DFT results

Q: What does r²SCAN give for Li4TiS4 (I-42m)?
A: The average volume per atom is 20.5 A^3/atom.